DFT (r2SCAN) predicts that Rb₃PrPm₂O₆ (C2/m) has an electron effective mass mn* (density of states) of 1.3 m_0, a Nc at 300 K of 3.9e+19 per cm³, a ΔE to next CB of 0.73 eV, a hole effective mass mp* of 3.1 m_0, a DOS effective mass m*_DOS (holes) of 9.8 m_0 and an effective density of states for holes at T = 300 K of 7.7e+20 per cm³.

DFT (r2SCAN) predicts that BiAlGeO₅ (C2/c) has an electron effective mass mn* (density of states) of 1.7 m_0, a Nc at 300 K of 5.7e+19 per cm³, a ΔE to next CB of 1.54 eV, a hole effective mass mp* of 1.2 m_0, a DOS effective mass m*_DOS (holes) of 1.6 m_0 and an effective density of states for holes at T = 300 K of 5e+19 per cm³.